First-principles data

Calculations on C at a vacancy of Al near Al on Ru's site in Ru2Al3 (I4/mmm) with GGA-PBEsol (remark: not checked against measurements) yield a formation energy relative to that of interstitial C next to a vacancy of Ru of -0.50 eV.